DFT results

Calculations on the reaction RhCl(CO)2* → Rh(CO)2* + Cl* on Rh(211) precovered with 7.5 CO per nm² (1.07 nm² cell) with rev-vdW-DF2 (remark: this method missed its lab check on clean surfaces' barriers; any barrier to entering the layer is left out) yield a transition-state energy referenced to the vapor-phase reactant of -2.86 eV. Calculations on the reaction Ir(CH2CHCH2)3* → Ir(CH2CHCH2)2* + CH2CHCH2* on Ir(111) precovered with 1.9 CH2CHCH2 per nm² (1.61 nm² cell) with rev-vdW-DF2 (remark: this method missed its lab check on clean surfaces' barriers; any barrier to entering the layer is left out) yield a transition-state energy referenced to the vapor-phase reactant of -0.45 eV. Calculations on the reaction Ni(CH2CHCH2)(Cp)* → Ni(Cp)* + CH2CHCH2* on Al/Ni-terminated NiAl(110) precovered with 22.4 Ni per nm² (0.94 nm² cell) with optB88-vdW//rev-vdW-DF2 (remark: the same calculation in rev-vdW-DF2 missed its lab check on clean surfaces' barriers; the surface itself rearranges; the layer rearranges into a higher form than its reference, and a lower one may exist; only an estimate, as no saddle converged) yield a transition-state energy referenced to the vapor-phase reactant of -3.06 eV. With optB88-vdW//rev-vdW-DF2, we obtain for MoF6* dissociation into MoF5* and F* on the Si-terminated (112) surface of tetragonal MoSi2 with 6.5 preadsorbed Cl atoms per nm² (1.24 nm² cell) (remark: the same calculation in rev-vdW-DF2 missed its lab check on clean surfaces' barriers; the surface itself rearranges; the layer rearranges into a higher form than its reference, and a lower one may exist; may include a further rebuilding of the surface; any barrier to entering the layer is left out) a transition-state energy referenced to the vapor-phase reactant of -0.98 eV. With r2SCAN+rVV10//rev-vdW-DF2, we obtain for the reaction Ru(C2H5)Cp(CO)2* → Ru(C2H5)Cp(CO)* + CO* on Ru(10-15) precovered with 8.9 O per nm² (1.69 nm² cell) (remark: the same calculation in rev-vdW-DF2 missed its lab check on clean surfaces' barriers; the layer has a lower arrangement that the search missed; the barrier may be too high, as the path starts above the reactants' lowest state; the layer rearranges into a higher form than its reference, and a lower one may exist; the search may have missed a lower arrangement of the layer) a transition-state energy referenced to the vapor-phase reactant of -1.27 eV. Calculations on the elementary step SiH2I2* → SiH2I* + I* on the Si termination of Mo3Si(110) at 7.4 nm⁻² Br precoverage (1.35 nm² cell) with optB88-vdW//rev-vdW-DF2 (remark: the same calculation in rev-vdW-DF2 missed its lab check on clean surfaces' barriers; the layer rearranges into a higher form than its reference, and a lower one may exist; any barrier to entering the layer is left out) yield a transition-state energy referenced to the vapor-phase reactant of 1.24 eV. Calculations on the reaction CH3CH2I* → CH3CHI* + H* on Mo(110) precovered with 10.7 F per nm² (1.12 nm² cell) with rev-vdW-DF2 (remark: this method missed its lab check on clean surfaces' barriers; the layer has a lower arrangement that the search missed; the layer rearranges into a higher form than its reference, and a lower one may exist; any barrier to entering the layer is left out) yield a transition-state energy referenced to the vapor-phase reactant of 0.21 eV. With RPBE//rev-vdW-DF2, we obtain for the decomposition of Co(CO)3(NO)* to Co(CO)3* + NO* on CH3-covered Co/Si-terminated CoSi(100) at 5.1 CH3/nm² (1.17 nm² cell) (remark: the barrier may be too high, as the path starts above the reactants' lowest state; the saddle has no imaginary mode on a rigid slab; the surface itself rearranges; the layer rearranges into a higher form than its reference, and a lower one may exist; any barrier to entering the layer is left out; further bonds break past the saddle) a transition-state energy referenced to the vapor-phase reactant of 0.64 eV. With RPBE//rev-vdW-DF2, we obtain for the reaction Ni(tmeda)Cl2* → Ni(CH3N(CH2)CH2CH2N(CH3)CH3)Cl2* + H* on Ni/Si-terminated NiSi(111) precovered with 5.2 Cl per nm² (1.54 nm² cell, tmeda: tetramethylethylenediamine) (remark: the layer rearranges into a higher form than its reference, and a lower one may exist; the search may have missed a lower arrangement of the layer; may be bound too weakly, as this method favours another spin) a transition-state energy referenced to the vapor-phase reactant of 3.25 eV. Calculations on the reaction Si3H8* → SiH3SiH2* + SiH3* on Si-terminated NbSi2(10-12) precovered with 9.1 Cl per nm² (1.53 nm² cell) with r2SCAN+rVV10//rev-vdW-DF2 (remark: the same calculation in rev-vdW-DF2 missed its lab check on clean surfaces' barriers; the layer has a lower arrangement that the search missed; the surface itself rearranges; the layer rearranges into a higher form than its reference, and a lower one may exist; the search may have missed a lower arrangement of the layer; may include a further rebuilding of the surface; getting through the layer probably has a higher barrier; only an estimate, as no saddle converged) yield a transition-state energy referenced to the vapor-phase reactant of 1.23 eV. Calculations on the reaction SiH3Cl* → SiH2Cl* + H* on Si-terminated NiSi2(111) precovered with 7.8 CO per nm² (1.15 nm² cell) with r2SCAN+rVV10//rev-vdW-DF2 (remark: the same calculation in rev-vdW-DF2 missed its lab check on clean surfaces' barriers; the layer has a lower arrangement that the search missed; the surface itself rearranges; counts from the reactant's rearranged layer; the layer is metastable) yield a transition-state energy referenced to the vapor-phase reactant of 0.60 eV and a coverage-induced shift of the transition-state energy from its clean-surface value, both relative to the gas phase of 0.33 eV. Calculations on the reaction Al(CH3)2Cl* → Al(CH3)Cl* + CH3* on Al/Co-terminated CoAl(110) precovered with 3.3 PF3 per nm² (0.91 nm² cell) with rev-vdW-DF2 (remark: this method missed its lab check on clean surfaces' barriers) yield a transition-state energy referenced to the vapor-phase reactant of -1.09 eV and a coverage-induced shift of the transition-state energy from its clean-surface value, both relative to the gas phase of 0.25 eV. Calculations on the reaction SiH3Cl* → SiH2Cl* + H* on Si-terminated CoSi2(111) precovered with 2.7 Me-amd per nm² (1.49 nm² cell, Me-amd: N,N'-dimethylacetamidinate) with RPBE//rev-vdW-DF2 (remark: the layer has a lower arrangement that the search missed; any barrier to entering the layer is left out; DFT didn't follow the whole path) yield a transition-state energy referenced to the vapor-phase reactant of 0.64 eV. With rev-vdW-DF2, we obtain for the decomposition of chemisorbed or physisorbed SiCl2I2 to surface-bound SiCl2I and I on Si/Ti-terminated Ti5Si3(0001) (remark: this method missed its lab check; the program warned about an electronic state; it probably has a faster way to split; a reactant or product has no intact minimum) a transition-state energy referenced to the vapor-phase reactant of -2.91 eV. Calculations on the reaction TiCl4* → TiCl3* + Cl* on Al-terminated Al3Ti(110) precovered with 17.1 H per nm² (1.4 nm² cell) with r2SCAN+rVV10//rev-vdW-DF2 (remark: the same calculation in rev-vdW-DF2 missed its lab check on clean surfaces' barriers; the search may have missed a lower arrangement of the layer) yield a transition-state energy referenced to the vapor-phase reactant of -1.39 eV.